First-principles data

## cubic perovskite TiPbO3, optimization started from an orthorhombic Pmmm cell
MS2 results
energy relative to the Pm-3m phase: 0.00 meV atom⁻¹